Formula & System & Method & Remark & Result \\
\hline
reconstructed β-Si$_3$N$_4$(0001) without any termination & one impact of a neutral 50 eV Ar atom, perpendicular impact on a slab at 0 K, lateral offsets of 1.78 Å from N lying 0.8 Å below the uppermost host atom and 0.46 Å from Si lying 1.9 Å below it, depth negative above that atom & r2SCAN molecular dynamics & one trajectory, not a mean & projectile–nearest-atom separation at 0.8 fs 3.40 Å; projectile–nearest-atom separation at 5 fs 2.87 Å; projectile–nearest-atom separation at 9.2 fs 2.40 Å; projectile–nearest-atom separation at 13.5 fs 2.08 Å; projectile–nearest-atom separation at 18.1 fs 1.53 Å; projectile–nearest-atom separation at 20.3 fs 1.40 Å \\
Si(100)-(2×1) surface with all dimers doubly occupied by Br (one per dimer atom) & one impact of a neutral 25 eV Cl atom, normal incidence, impact parameter 0.93 Å to Br (2.1 Å above the top) and 0.70 Å to Si (at the top), slab at 0 K, depths below the host's highest atom, negative above it & r2SCAN molecular dynamics & one trajectory, not a mean & projectile–nearest-atom separation at 0.8 fs 3.87 Å; projectile–nearest-atom separation at 6.1 fs 3.27 Å; projectile–nearest-atom separation at 11.5 fs 2.67 Å; projectile–nearest-atom separation at 16.9 fs 2.09 Å; projectile–nearest-atom separation at 22.7 fs 1.61 Å; projectile–nearest-atom separation at 25.8 fs 1.54 Å \\
α-cristobalite SiO$_2$(101) with 2.4 –O–Si(CH₃)₃ and 2.4 OH per nm² & one impact of a neutral 50 eV Ar atom, incident along the normal, on a line that passes 1.79 Å from H 0.4 Å above the top and 1.19 Å from H 0.1 Å below the top, slab at 0 K, depths below the host's highest atom, negative above it & r2SCAN molecular dynamics & one trajectory, not a mean & projectile–nearest-atom separation at 0.8 fs 3.00 Å; projectile–nearest-atom separation at 5 fs 2.64 Å; projectile–nearest-atom separation at 9.2 fs 2.22 Å; projectile–nearest-atom separation at 13.4 fs 1.81 Å; projectile–nearest-atom separation at 17.7 fs 1.68 Å; projectile–nearest-atom separation at 22 fs 1.84 Å \\
free monolayer of h-BN & one impact of a neutral 5 eV F atom, incident along the normal, aimed at a point 0.1 Å from the highest B atom, on a line that passes 0.10 Å from B at the top and 1.38 Å from N at the top, slab at 0 K, depths below the host's highest atom, negative above it & r2SCAN molecular dynamics & one trajectory, not a mean & projectile–nearest-atom separation at 76.8 fs 3.07 Å \\